Computed values

DFT-r2SCAN predicts that WTa3S6 [#146] (remark: doubtful: it includes the strain energy of another functional's geometry) has a formation energy of -0.91 eV per atom.